DFT results

Q: What does MACE-MPA-0 (machine-learned potential) give for FeCoNi (space group I4mm)?
A: The ΔHf is -0.01 eV per atom.